DFT results

| Formula | Case | Functional | Remark | Ga 1s binding energy shift in the initial-state approximation, relative to the Ga mean in the pristine film [eV] | Initial-state gallium 1s core-electron binding energy minus that of the same atom without the defect [eV] |
|---|---|---|---|---|---|
| InGaZnO4 (amorphous, quench rate = 270 K/ps) | Ga atom (bonded to 4 O; 2.73 Å from the defect) at an O vacancy (charge +2; the missing O was bonded to 1 In, 1 Ga and 2 Zn; nearest metals Zn at 1.6 Å, In at 2.3 Å, Zn at 2.3 Å, Ga at 2.7 Å and In at 3.4 Å) | r²SCAN | not checked against measurements; a learned potential made the glass; without the cell's charged background, about 0.2 eV higher per unit of positive charge; with the core hole its sign may differ | 0.22 | -0.11 |